Crystal	Symmetry	Theory	Remark	Result
tetragonal Ti$_2$NiIn	P4/mmm	r2SCAN	-	elastic stiffness C11 208 GPa; elastic stiffness C12 54.7 GPa; elastic stiffness C13 94.9 GPa; elastic stiffness C33 187 GPa; elastic stiffness C44 61.0 GPa; elastic stiffness C66 41.7 GPa
Bi3CuS5	C2/m	r2SCAN	-	elastic stiffness C46 -1.5 GPa
body-centered cubic aluminum	-	r2SCAN	elastically unstable	elastic stiffness C11 57.3 GPa; elastic stiffness C12 95.9 GPa; elastic stiffness C44 56.2 GPa
tetragonal WCrPt$_6$	P4/mmm	r2SCAN	-	elastic stiffness C11 349 GPa; elastic stiffness C12 208 GPa; elastic stiffness C13 212 GPa; elastic stiffness C33 348 GPa; elastic stiffness C44 132 GPa; elastic stiffness C66 141 GPa